Computed values

a-Si–Al–Mg–O (18.6 at.% Si, 13.8 at.% Al, 4.8 at.% Mg and 62.8 at.% O) by r2SCAN meta-GGA (remark: a learned potential made the glass) → static dielectric constant 5.93
a-GaGeTeSe (atomic ratio Ga:Ge:Te:Se = 6:11:66:17) by r2SCAN with HSE06's shift (remark: a learned potential made the glass) → refractive index at 1550 nm 4.105
a-Si–Zr–Sr–Mg–O–N (23.2 at.% Si, 9.5 at.% Zr, 6.6 at.% Sr, 2.1 at.% Mg, 26.9 at.% O and 31.6 at.% N) by r2SCAN with HSE06's shift (remark: a learned potential made the glass) → calculated Tauc gap 3.73 eV, refractive index at 633 nm 2.020
amorphous Ge9As5Sb5Se81 by r2SCAN with HSE06's shift (remark: a learned potential made the glass; this method failed a lab check: Tauc gap, between like materials) → calculated Tauc gap 1.56 eV